First-principles data

V₃ScB₈ (P6/mmm, #191), neutral vacancy on the B sublattice (site 1 of 2), vs. pure elements, 48 atoms/cell
functional: PET-MAD-S 1.6 (machine-learned potential)
formation enthalpy: 2.42 eV

NiPt₂Ge₄ (R3̄m, #166), neutral vacancy on the Ge sublattice (6-fold site), periodic cell with 28 atoms
functional: r2SCAN+rVV10
DOS within ~0.4 eV of EF: 0.362 states/eV per atom

AlTi₂N MAX phase, P substituting for N, 1 of 8 replaced
functional: r²SCAN
unit cell dimension a: 3.026 Å
unit-cell parameter c: 13.67 Å
mean dopant–neighbour distance over the 6 closest atoms: 2.252 Å
per-atom volume change ΔV/V0: 3.608 %

Bi₂AgPtO₆ (R3, #146), neutral N interstitial defect, vs. pure elements, 30 atoms/cell
functional: r²SCAN
formation enthalpy: 2.36 eV

Sc3GaO (Pm-3m), N substituting for O, 1 in 7
functional: HSE
DOS within ~0.4 eV of EF: 0.481 states/eV per atom

WTiSi₄ (C2/m, #12), (0 0 1) surface plane, film 14.1 angstroms in thickness
functional: optPBE-vdW
remark: doubtful: it includes the strain energy of another functional's geometry
surface energy γ: 1.30 J m-2

Pd9Cu2Zn (P4/mmm), Cd substituting for Zn, 1 in 4
functional: GGA-PBEsol
DOS within ~0.4 eV of EF: 0.908 states/eV per atom

Ni₅Si (Cmmm, #65), (0 1 0) surface plane, film 20.4 angstroms in thickness
functional: r²SCAN
calculated band-gap energy: 0.00 eV

Au₂CaSr₂ (P4/mbm, #127), (1 0 1) surface plane, film 11.8 angstroms in thickness
functional: BLYP
DOS within ~0.2 eV of EF: 0.582 states/eV per atom

AgCd2AlS4 (I-42m), (100) surface, 5.7 Å film
functional: DFT-LDA
remark: doubtful: it includes the strain energy of another functional's geometry
surface energy γ: 0.79 J m-2

SrCa2Ga2 (I4/mmm)
functional: GGA-PBEsol
cell volume per atom: 30.0 Å3/atom

GaFe₈ (I4/mmm, #139), (1 1 0) surface plane, film 11.9 angstroms in thickness
functional: r²SCAN
surface energy γ: 2.66 J m-2

Na₂RaSiS₄ (I4̄2m, #121)
functional: HSE
median energy of optical transitions: 7.764 eV

simple hexagonal graphite (carbon), neutral H interstitial defect, periodic cell with 72 atoms
functional: PBEsol+SOC
total spin magnetic moment of the cell: 0.990 μB
largest atomic spin magnetic moment: 0.345 μB
maximum on-site orbital magnetic moment (absolute value): 0.000 μB

Ga₅NiIr₆ (Immm, #71), (0 0 1) surface plane, film 6.4 angstroms in thickness
functional: PBEsol+DMFT
highest long-lived on-site d-electron moment in the paramagnetic (PM) phase: 0.217 μB
largest unscreened (instantaneous) d-shell local moment: 1.086 μB
quasiparticle mass renormalisation: 1.107

Al₄Co₂Ru₃Nb (P4mm, #99)
functional: r²SCAN
wavenumber of the lowest-lying optical phonon at the Brillouin zone centre (negative if imaginary): 77.03 1/cm

InRuZr₆ (R3̄, #148), (101̄0) surface plane, film 7.0 angstroms in thickness
functional: optB88-vdW
remark: doubtful: it includes the strain energy of another functional's geometry
surface energy γ: 1.73 J m-2

TaKCsBr₄I₂ (I4̄m2, #119)
functional: r²SCAN
cell volume per atom: 37.1 Å3/atom

Pb8Te (I4/mmm), (001) surface, 10.0 Å film
functional: GGA-PBEsol
DOS within ~0.2 eV of EF: 0.520 states/eV per atom

KLaGeSe4 (P21)
functional: r²SCAN
unit cell dimension a: 6.967 Å
b: 7.119 Å
unit-cell parameter c: 9.049 Å

CrHf₂N₃ (Immm, #71), (0 1 0) surface plane, film 8.9 angstroms in thickness
functional: HSE
remark: doubtful: it includes the strain energy of another functional's geometry
surface energy γ: 1.14 J m-2

AgPt₈ (P3̄1m, #162)
functional: r2SCAN+SOC
DOS within ~0.2 eV of EF: 1.299 states/eV per atom

gadolinium titanate pyrochlore, Eu substituting for Gd, 1 of 8 replaced
functional: HSE
calculated electronic gap between occupied and empty levels: 3.272 eV
total spin magnetic moment of the cell: 55 μB
largest atomic spin magnetic moment: 6.910 μB

Pd12AuSn3 (P4/mmm), neutral Sn vacancy (site 1 of 2), 32-atom cell
functional: rMS-RPBEl
DOS within ~0.4 eV of EF: 0.869 states/eV per atom